First-principles data

Q: What does HSE06 give for the Cd4MgO5 (001) surface (space group #87) (4.6 Å film)?
A: The E_vac − E_CBM is 3.83 eV.

Q: What does HSE06+D3 give for a two-dimensional crystal of PtSe2Br2 (space group #12) (2 layers)?
A: The E_vac − E_CBM is 5.16 eV.

Q: What does HISS give for the HgFr2F2Cl2 (100) surface (space group #139) (9.9 Å film)?
A: The E_vac − E_CBM is 2.32 eV.

Task: estimate the HSE06 result for the CrRbI3 (100) surface (space group #12) (13.6 Å film) (remark: doubtful: the cell's symmetry or starting geometry may have kept it from a lower structure).
Answer: E_vac − E_CBM 3.24 eV

Task: estimate the r2SCAN+D3(BJ) result for the GaNaSi (11-20) surface (space group #194) (4.1 Å film).
Answer: E_vac − E_CBM 2.57 eV

Task: estimate the HSEsol result for the SnPb4Se2Te3 (010) surface (space group #8) (6.7 Å film).
Answer: E_vac − E_CBM 3.89 eV

Q: What does PBEsol give for the (001) surface of GeO2 (space group C2/m) (10.6 Å film)?
A: The E_vac − E_CBM is 5.79 eV.

Task: estimate the PBEsol result for a (010) slab of caesium selenide (Cs2Se) (space group #43) (14.4 Å film).
Answer: E_vac − E_CBM 0.97 eV

Q: What does EV93 give for the Mo2TiSiC4 (11-20) surface (space group #156) (8.3 Å film)?
A: The E_vac − E_CBM is 3.58 eV.

Task: estimate the TM result for a two-dimensional crystal of SnTiZrS6.
Answer: E_vac − E_CBM 5.86 eV

Q: What does r2SCAN give for a (001) slab of sodium hydrogen fluoride (NaHF2) (space group #58) (5.2 Å film)?
A: The E_vac − E_CBM is 0.82 eV.

Task: estimate the r2SCAN+rVV10 result for the (101) surface of Y2Ti2O5S2 (space group I4/mmm) (11.1 Å film).
Answer: E_vac − E_CBM 3.73 eV

Q: What does PBEsol+U give for a (001) slab of copper(II) hexafluorozirconate (CuZrF6) (space group #12) (12.4 Å film)?
A: The E_vac − E_CBM is 6.65 eV.

Q: What does r2SCAN give for the (11-20) surface of RuTlF6 (space group R-3m) (7.7 Å film)?
A: The E_vac − E_CBM is 6.64 eV.

Q: What does HSE06 give for the BiMgBaH (11-20) surface (space group #156) (9.6 Å film)?
A: The E_vac − E_CBM is 2.42 eV.

Task: estimate the r2SCAN+rVV10 result for the (001) surface of KHgS (space group C2/m) (21.3 Å film).
Answer: E_vac − E_CBM 1.94 eV

Q: What does LAK give for the GaSiO3 (11-20) surface (space group #162) (9.4 Å film)?
A: The E_vac − E_CBM is 3.64 eV.

Q: What does LDA give for a two-dimensional crystal of LaHBr2 (space group #194) (3 layers)?
A: The E_vac − E_CBM is 3.53 eV.

Q: What does HSE12 give for the M-gadolinium orthotantalate (010) surface (11.0 Å film)?
A: The E_vac − E_CBM is 2.54 eV.

Task: estimate the PBEsol result for the ScLiK2Cl6 (100) surface (space group #87) (3.4 Å film).
Answer: E_vac − E_CBM 4.16 eV

Task: estimate the LAK result for the Ge2SeTe (010) surface (space group #8) (8.1 Å film).
Answer: E_vac − E_CBM 3.99 eV

Task: estimate the HSEsol result for the (010) surface of RuSbAs (space group P21/c) (6.4 Å film).
Answer: E_vac − E_CBM 4.71 eV

Q: What does BLYP give for a two-dimensional crystal of Pt3VS4Se4 (remark: doubtful)?
A: The E_vac − E_CBM is 4.87 eV.

Task: estimate the r2SCAN+SOC result for the (100) surface of VGeSb (space group P4/nmm) (3.6 Å film).
Answer: E_vac − E_CBM 4.35 eV